(110) AuV₈ surface in I4/mmm, tetragonal, thickness t = 6.3 Å by HSE06 -> N(E) within ~0.2 eV of E_F 0.832 states/eV per atom
AlIn₂NiIr₂Ti₃, slab model of the (010) surface, ca. 13 Å thick, in the ordered crystal's own setting by GAM (remark: doubtful: the average over energy may be far from the value at the Fermi level itself, and can even change the other way) -> N(E) within ~0.2 eV of E_F 0.855 states/eV per atom